DFT results

Calculations on SrMgAg₂In₂ (P-3m1) with DFT (PBEsol) yield a V/N of 24 Å^3/atom.

With DFT (PBEsol), we obtain for B20 manganese monosilicide a DOS within ~0.2 eV of EF of 0.693 states/eV per atom, a degree of spin polarisation around EF of -35.06 % and a highest spin moment of any atom of 0.946 Bohr magnetons. In experiments on it, the ordered moment is 0.4 μB (cubic B20, for Mn, helimagnetic ordered state).

Calculations on PuBr3-type neodymium(III) bromide with HSE06+D3(BJ) yield a highest spin moment of any atom of 2.849 Bohr magnetons.

With LAK, we obtain for GaAl₆N₄As₃ (R3m) a DOS within ~0.4 eV of EF of 0.087 states/eV per atom.

With PBEsol+D3(BJ), we obtain for InGa₇Se₇S (P3m1) (+1% biaxial strain in the (0001) plane) a me* of 0.11 mₑ.

Calculations on AlAsSSe₃ (P1) (+1.6% uniaxial strain along [010]) with DFT (PBEsol) yield a V/N of 25 Å^3/atom.

With optPBE-vdW, we obtain for Ba₂InBi₅ (I4mm) a DOS within ~0.2 eV of EF of 0.599 states/eV per atom.

Calculations on CrTi₂NbN₄ (Cm) (spins parallel) with BLYP yield a DOS within ~0.4 eV of EF of 0.439 states/eV per atom, a degree of spin polarisation around EF of -2.70 % and a highest spin moment of any atom of 2.106 Bohr magnetons.

With r2SCAN meta-GGA, we obtain for Nb₄Mo₃Ru₂ (P-3m1) an a-axis lattice constant of 4.500 Å, a unit-cell parameter c of 8.295 Å, a density of 9.835 g/cm3 and a mean nearest-neighbour (NN) spacing of 2.743 Å.

Calculations on Co₆InSb (P4/mmm) with r2SCAN meta-GGA yield a density of 9.153 g/cm3, a mean nearest-neighbour (NN) spacing of 2.652 Å and a Co-site bond length averaged over the 12 nearest neighbours of 2.665 Å.

With r2SCAN meta-GGA, we obtain for V6RhPd (Pm-3) a V/N of 14 Å^3/atom.

Calculations on Zr₃AlP (Cmcm) with r2SCAN meta-GGA yield a DOS within ~0.2 eV of EF of 0.716 states/eV per atom, a polycrystalline shear modulus in the Voigt-Reuss-Hill approximation of 50.27 GPa, an isotropic Young's modulus in the Voigt–Reuss–Hill (VRH) scheme of 131.5 GPa, a VRH Poisson's ratio of 0.308, a polycrystalline P-wave velocity of 5.828 km/s and an aggregate shear-wave velocity VS of 3.069 km/s.

With PET-OMat-S (machine-learned potential), we obtain for HfZrN₂ (C2/m) a formation enthalpy of -1.8 eV per atom.

Calculations on C₂₄H₁₂B₂N₄S₄ (P-1) (at 2 GPa) with r2SCAN+D4 yield a calculated Eg of 0.7 eV.

With HSE06+D3(BJ), we obtain for TiPtO4 (P2/m) (remark: doubtful) a calculated Eg of 1.4 eV.

With r2SCANh, we obtain for ZnAc₂O₄ (I4/mmm) (+0.5% biaxial strain in the (001) plane) a calculated Eg of 2.2 eV.

With r2SCAN meta-GGA, we obtain for AlBiS (Cmc2₁) (-1% biaxial strain in the (001) plane) a maximum first-shell Al–neighbour separation r_max of 2.358 Å and a strain along the (001) plane normal of 0.433 %.

With HSE06 hybrid DFT, we obtain for TiSn3S7Te (P3m1) (+1.2% uniaxial strain along [11-20]) a calculated Eg of 0.0 eV.

Calculations on Ti₂Cu₃ (I4/mmm) with DFT (PBEsol) yield a DOS within ~0.2 eV of EF of 0.881 states/eV per atom, a degree of spin polarisation around EF of -4.85 % and a highest spin moment of any atom of 0.286 Bohr magnetons.

Calculations on NbSiC₂ (Pmc2₁) with r2SCAN meta-GGA yield a DOS within ~0.2 eV of EF of 0.388 states/eV per atom.

With r2SCAN meta-GGA, we obtain for Co₅Pd₄ (I4/mmm) (remark: doubtful: two programs disagree under PBEsol) an extinction coefficient k at 589 nm of 4.337.

With DFT (PBEsol), we obtain for Ag6CdIn (P4/mmm) a formation enthalpy of -0.1 eV per atom.

Calculations on Nb3Te2 (I4/mmm) with r2SCAN+D3(BJ) yield an a-axis lattice constant of 3.490 Å, a unit-cell parameter c of 18.22 Å, a density of 7.990 g/cm3, a mean nearest-neighbour (NN) spacing of 2.878 Å, a minimum first-shell distance around Nb of 2.874 Å and a maximum first-shell Nb–neighbour separation r_max of 3.018 Å.

Calculations on Fe₃Ni₂ (P-3m1) with mBEEF yield a DOS within ~0.2 eV of EF of 0.594 states/eV per atom, a degree of spin polarisation around EF of -52.11 % and a highest spin moment of any atom of 3.031 Bohr magnetons. When Fe0.6Ni0.4 (alloy, Fm-3m) is measured, the ordered moment is 2.44 μB (polycrystal, for Fe, 298 K, disordered, neutron scattering).